compound	space group	system	method	remark	result
ZrSiO4	I41/amd	Na on Zr's site	DD-RSH-CAM	-	nearest-neighbour Na–O distance, charge state +3 2.13 Å; Δr(Na) from the lattice site, q = +3 0.14 Å; nearest-neighbour Na–O distance, charge state +2 2.00 Å; Δr(Na) from the lattice site, q = +2 0.37 Å; nearest-neighbour Na–O distance, charge state +1 2.14 Å; Δr(Na) from the lattice site, q = +1 0.23 Å
(0001)-oriented β-Si₃N₄ with 6.0 NH₂ and 6.0 NH surface species per nm²	-	band of the N-H stretch of hydrogen-bonded NH2 bonded to Hf and Si (one mode per cell) at the reacting site after the step N-H* + HfBr4 → N-HfBr3* + HBr, 1.5 nm² surface cell	r²SCAN+rVV10	the product may have lower forms	mean internuclear distance r of the bonds taking part in the stretch 1.033 Å; bond-parallel Cartesian force constant k∥ between the two bonded atoms 33.8 eV/Å²; length of the H···N hydrogen bond 2.05 Å
formation of rearranged ScCl(NiPr₂)⁺ from ScCl₂(NiPr₂)⁺ by Cl-atom loss in the gas phase	-	-	ωB97M-V//ωB97X-D3(BJ)	not checked against measurements	ΔE of dissociation at 0 K 3.25 eV
an extra Rh atom in amorphous GeS2	-	mean over cells' lowest sites	r²SCAN+rVV10 on r²SCAN geometries	not checked against measurements; a learned potential made the glass; the guest binds to a flaw of the glass in some cells	E(+/0) - E_VBM 0.64 eV; E(0/-) - E_VBM 0.70 eV
CHOH adsorbed on the (101̄5) surface of Ru precovered with 2.4 Me-amd per nm²	-	1.69 nm² cell, Me-amd: N,N'-dimethylacetamidinate	rev-vdW-DF2	-	d_min(C–Ru), adsorbate C to surface Ru 2.05 Å; carbon–hydrogen bond length in the adsorbate 1.11 Å; carbon–oxygen bond length in the adsorbate 1.40 Å; oxygen–hydrogen bond length in the adsorbate 0.99 Å
bare 2×2-reconstructed Si(111) containing adatoms and rest atoms, following chlorine adsorption to 15.6 × 10¹⁴ cm⁻²	-	removal of one surface atom as SiCl3(g), 1.53 nm² supercell	RPBE//r²SCAN+rVV10	not checked against measurements; a rebuilt layer, which a real surface needn't reach; an upper bound	energy required for removal at the least strongly held site found, any ligands being taken from the surface 0.93 eV
clean (111) surface of copper	-	Sb atom (bonded to 3 Cu of the surface) of reacted SbBr3 (split into Sb (on Cu) and 3 × Br (on Cu)), surface coverage 1.14 nm⁻²	r²SCAN+rVV10	other products may be lower	min. Sb-Cu bond length (to surface) 2.49 Å; d_max(Sb–Cu_surf) 2.55 Å; height above the topmost non-hydrogen atom of the adsorbate-free surface 2.0 Å
the aqueous cleavage of the Ti-N bond of Ti(OOH)(OH)2-NHTi(OH)3 (a cluster model of titanium nitride in peroxide) by H3PO4	-	3 further explicit waters, etchant at 1 mol/L, a path on which the metal first binds the new group	r²SCAN-D4/SMD//B3LYP-D4	this method missed its lab check; the change with temperature is unreliable; the metal has fewer neighbors than in many solids, so may react far more easily than its film; the metal may hold too few waters; ωB97M-V's barriers on metals are below measured ones; forms with a further bridge, which can be much lower, were left out	per-bond log10 TST rate (rate in s⁻¹) for 1 M etchant at T = 80 °C 5.9; per-bond log10 TST rate (rate in s⁻¹) for 1 M etchant at T = 160 °C 7.4
the gas-phase dissociative ionization e⁻ + HfEt(NMe2)3 → HfEt(NMe2)2 + NMe2⁺ (rearranged) + 2 e⁻	-	-	ωB97M-V//ωB97X-D3(BJ)	not checked against measurements	thermodynamic energy threshold E_thr at 0 K 10.03 eV
commensurately grown Si₀.₅Ge₀.₅ on the (001) surface of silicon	-	Si atom (bonded to 2 Si at 2.33 Å and 2 Ge at 2.38 to 2.39 Å; 2.7 Å from the defect's centre; 7.8 Å into the Si0.5Ge0.5 from the interface) at interstitial H (charge -1; 7.5 Å into the Si0.5Ge0.5 from the interface) in a stack	HSE06 ΔSCF	atoms' shifts narrowly missed their lab check; one small model of the interface; the frozen core made Si's shifts 12% too large in test molecules	Si 2p binding energy shift with respect to the same atom without the defect -0.44 eV
N dangling bond back-bonded to two Si with F added, near the interface of Si₃N₄ with the polar faces of Al₀.₂₅Ga₀.₇₅N	-	3.3 Å inside a-Si₃N₄, from interface 1, the metal face (0001) of Al₀.₂₅Ga₀.₇₅N against Si₃N₄	HSE	one site in one model; the passivant doesn't stay bonded at the defect; the defect moves or rebonds away from this site	total spin magnetization in charge state -2 0.00 Bohr magnetons; length of the shortest bond formed by the F atom, with Si, charge state -2 1.711 Å; IAO atomic charge of F for the defect in charge state -2 -0.59 e
hydroxyl-covered monoclinic ZrO₂(001) with a bridging OH density of 7.5 × 10¹⁴ cm⁻²	-	C atom (in C2H3O2; bonded to 2 O and C) of reacted acetic acid (split into C2H3O2 (on Zr) and H (on O)), surface coverage 0.93 nm⁻²	HSE06 ΔSCF on r²SCAN+rVV10 geometries	not checked against measurements; other products may be lower; less sure, as electrons probably drifted into a level that the hole pulls down	C 1s core-level shift with respect to C bound to 2 O and another C in gaseous AcOH -1.73 eV
WNi4	I4/m	(101) top surface, current in that plane and perpendicular to [11-1], single crystal with fully diffuse surfaces	r²SCAN + a Boltzmann size-effect model	not checked against measurements; its bulk resistivity comes from a calculation that missed its lab check	electrical resistivity at T = 295 K for a square cross-section interconnect line with 5 nm width 60.3 uOhm cm; electrical resistivity at T = 295 K for a square cross-section interconnect line with 10 nm width 45.4 uOhm cm; electrical resistivity at T = 295 K for a square cross-section interconnect line with 20 nm width 37.9 uOhm cm
amorphous ternary oxide containing indium and zinc in a mole ratio of 1 to 1	-	In atom (with a share of the trapped electrons; neighbours O at 2.08, 2.11, 2.45 and 2.55 Å; nearest metal Zn at 2.55 Å; 1.84 Å from the defect) at an O vacancy (charge 0; the missing O was bonded to 1 In and 2 Zn; nearest metals Zn at 1.7 Å, In at 1.8 Å, Zn at 2.3 Å, Zn at 3.4 Å and Zn at 3.5 Å)	r²SCAN	not checked against measurements; a learned potential made the glass; the structure isn't a minimum in HSE06; with the core hole its sign may differ	initial-state ΔBE(In 1s) vs. the In mean in the defect-free film -0.13 eV; ΔEB(In 1s, initial state) with respect to the same site in the defect-free cell -0.02 eV
monoclinic HfO₂	#14	fluorine–lanthanum complex (FO–LaHf), charge -1, spin 1/2, on the O site with 3 Hf at a mean 2.08 Å, about C1 symmetry, nucleus: F with 2 Hf at 2.12 to 2.20 Å, 1 La at 2.34 Å and 1 O at 2.42 Å, part of the defect, 2.12 Å from the atom with the most spin	HSE	this charge is never the stable one; in a test radical the isotropic part was over 25% off the all-electron value	isotropic ¹⁹F hyperfine coupling constant 13.2 MHz; axial component b of the fluorine-19 hyperfine interaction (A∥ = a_iso + 2b) 6.22 MHz
single Si adatom on unpassivated W-terminated WC(0001)	-	-	r²SCAN+rVV10	-	shortest distance to an W atom at the most stable adsorption site 2.44 Å; Δz from the clean surface's topmost atom, at the most stable binding site 1.92 Å; atoms-in-molecules (AIM) charge at the lowest-energy site -0.27 e; size of the adatom's Hirshfeld spin moment at its lowest-energy binding site 0.00 Bohr magnetons
α-quartz SiO₂(101̄0) at 7.6 vicinal silanol groups/nm²	-	etch step (*O)SiF3 + HF(g) + NH3(g) → *OH + NH3(g) + SiF4(g) (HF breaking the last Si-O back bond, with NH3 as the proton's relay; once the site has reacted with 2 HF), cell area 1.31 nm²	RPBE//r²SCAN+rVV10	not checked against measurements; a proton is already shared or passed in the adsorbed state	co-adsorption energy of the two reactant molecules (negative if bound) -0.86 eV
surface reaction SiH₂I₂* → SiH₂I* + I* on the silicon-terminated (111) face of C54-phase TiSi₂ at an initial CH₃ coverage of 10.3 per nm²	-	supercell area of 1.36 nm²	RPBE//rev-vdW-DF2	the layer has a lower arrangement that the search missed; the surface itself rearranges; counts from the reactant's rearranged layer; may include a further rebuilding of the surface; the barrier may be too low, as DFT didn't follow the whole path	transition-state energy relative to the gas-phase reactant 2.18 eV
2H-AlN	-	hafnium–yttrium complex (HfAl–YAl), charge-state-specific ground-state geometry	HSE	its two charges lie on unlike sites or axes; not checked against measurements	thermodynamic transition level ε(+1/0) relative to the valence band maximum at a hydrostatic volumetric strain of -1.5% 4.573 eV; thermodynamic transition level ε(+1/0) relative to the valence band maximum at a hydrostatic volumetric strain of +1.5% 4.492 eV; ε(+1/0) − E_VBM at -2% biaxial (001) strain 4.636 eV; ε(+1/0) − E_VBM at +2% biaxial (001) strain 4.377 eV; defect level E(+1/0) − Ev in the most stable orientation, uniaxially stressed along [100] to -1% strain 4.548 eV; defect level E(+1/0) − Ev in the most stable orientation, uniaxially stressed along [100] to +1% strain 4.497 eV
amorphous ternary oxide containing indium and zinc in a mole ratio of 1 to 2	-	Zn atom (bonded to 4 O; 3.99 Å from the defect) at an O vacancy with one H 2.6 Å away (charge -1; as H on metal; the missing O was bonded to 2 In and 1 Zn; the metals nearest to the vacant site are Zn at 1.7 Å, In at 1.7 Å, In at 1.9 Å, In at 3.2 Å and Zn at 3.7 Å)	HSE06 on r²SCAN geometries	such values missed their lab check; a learned potential made the glass; metals trap two of the electrons, and in HSE06 such forms are almost never as stable as charge +1	⁶⁷Zn quadrupole coupling C_Q (eQV_zz/h) 18.5 MHz
the gas-phase ligand exchange IrH(CO)4 + Zn(C2H5)2 → Ir(C2H5)(CO)4 + ZnH(C2H5)	-	-	PBE0-D3(BJ) on a saddle from the learned potential OrbMol-v2	not checked against measurements; DFT didn't confirm this saddle	saddle-point electronic energy on the singlet PES relative to the reactant asymptote 243.5 kJ mol⁻¹
diamond-cubic Ge	Fd-3m	interstitial F, at the measured lattice, charge -1, Td symmetry, atom: the defect's F, with 10 Ge as neighbours	GGA-PBEsol	the cell may be too small; may depend on the cell's size and k-points	ωE (stiffest axis, all other atoms clamped) 196 cm-1
the reaction HfNBr* → HfBr* + N* on Hf/N-terminated HfN(100)	-	-	harmonic transition-state theory on optB88-vdW//rev-vdW-DF2	the same calculation in rev-vdW-DF2 missed its lab check on barriers	decadic logarithm of the forward rate coefficient in s⁻¹ at 200 °C -22.3; decadic logarithm of the forward rate coefficient in s⁻¹ at 300 °C -16.2; decadic logarithm of the forward rate coefficient in s⁻¹ at 400 °C -11.9; log10 kb (s⁻¹ per site, unit coverages) at 300 °C 8.6
tetragonal Hf₀.₅Zr₀.₅O₂:Zn,W (P42/nmc, 6.25% Zn and 6.25% W relative to all cations)	-	zero external stress, random alloy modelled by one Hf₁₄Zr₁₄Zn₂W₂O₆₄ SQS	GGA-PBEsol	not checked against measurements; the tetragonal cell has distorted in this method	shortest cell edge in the pseudocubic setting 5.055 Å; bpc (apc ≤ bpc ≤ cpc) 5.075 Å; maximum pseudocubic lattice parameter 5.241 Å
amorphous InGaZnO4	-	O atom (bonded to 1 In, 1 Ga and 1 Zn; 2.87 Å from the defect) at an O vacancy with one H 3.5 Å away (charge -1; as H on metal; the missing O was bonded to 3 In and 1 Ga; the metals nearest to the vacant site are In at 1.6 Å, In at 1.8 Å, In at 2.2 Å, Zn at 3.5 Å and Ga at 3.6 Å)	r²SCAN	not checked against measurements; a learned potential made the glass; metals trap two of the electrons, and in HSE06 such forms are almost never as stable as charge +1; without the cell's charged background, about 0.2 eV higher per unit of positive charge; with the core hole its sign may differ	initial-state ΔBE(O 1s) vs. the O mean in the defect-free film -0.13 eV; ΔEB(O 1s, initial state) with respect to the same site in the defect-free cell 0.25 eV
precursor complex in the gas-phase ligand metathesis of Ir(CH₃)F₅ with Al(CH₃)₃ giving Ir(CH₃)₂F₄ and Al(CH₃)₂F	-	spin multiplicity 4	ωB97X-D3(BJ)	-	S − ΣS(free reactants) at 298 K, 1 bar -138.1 J/(mol K); Σq_Hirshfeld (atoms of reactant 1) -0.36 e; summed atomic spin populations Σρ_spin of the reactant 1 fragment 2.01
amorphous ternary oxide containing indium and gallium in a mole ratio of 1 to 2	-	O atom (bonded to 3 In and 1 Ga at 1.98 to 2.24 Å), pristine structure from quench run 6	LAK on r²SCAN geometries	such values missed their lab check; a learned potential made the glass	¹⁷O QCC (C_Q) 3.42 MHz
zinc-blende InP	-	oxygen–hydrogen complex (O(P)–Hᵢ), charge +1, spin 1/2, about C3v symmetry, nucleus: O with 1 H at 0.99 Å and 3 In at 2.39 to 2.41 Å, part of the defect, 0.99 Å from the atom with the most spin	r²SCAN on HSE06 geometries	this charge is never the stable one; in a test radical the isotropic part was over 25% off the all-electron value	Fermi contact hyperfine coupling a_iso of ¹⁷O -120 MHz; ¹⁷O anisotropic HFCC A_aniso (A∥ = A_iso + 2A_aniso) -9.73 MHz
reaction Rh(acac)3* → Rh(CH₃C(O)CHC(CH₂)O)(acac)2* + H* on Rh(111) precovered with 15.9 Zn per nm²	-	1.57 nm² cell, acac: acetylacetonate	rev-vdW-DF2	this method missed its lab check on clean surfaces' barriers	forward activation barrier from the adsorbed reactant 1.79 eV; transition-state energy relative to the gas-phase reactant 1.29 eV
Ir(hfac)(ads) + H(ads) → Ir(ads) + Hhfac(ads) on Ir(111)	-	Hhfac: hexafluoroacetylacetone (enol), hfac: hexafluoroacetylacetonate	RPBE//rev-vdW-DF2	only an estimate, as no saddle converged	activation barrier from reactants adsorbed at infinite separation 2.85 eV
In-Ga-Zn oxide (amorphous, 3:2:1 metal atomic ratio)	-	O atom (bonded to 2 In and 1 Ga; 2.90 Å from the defect) at an O vacancy holding two H (charge 0; as two H on metals; the missing O was bonded to 1 In and 2 Ga; nearest metals Ga at 2.1 Å, In at 2.1 Å, Ga at 2.4 Å, Ga at 3.2 Å and In at 3.7 Å)	r²SCAN	such values missed their lab check; a learned potential made the glass	¹⁷O QCC (C_Q) 3.88 MHz; EFG tensor asymmetry 0.74
ZnO (P63mc) with Ge on 2.78% of the Zn sites (1.2×10²¹ cm⁻³)	-	periodic array of neutral dopants, at the undoped r2SCAN lattice, site symmetry 3m, no spin-orbit coupling	r²SCAN	the same calculation in HSE06 missed its lab check; another form is close in energy, and other methods may prefer it	free-carrier optical mass for light polarised along c (rigid-band host, equal electron concentration) 0.551 m_0; rigid-band optical mass m*_opt perpendicular to c of the undoped crystal at matched electron density 0.573 m_0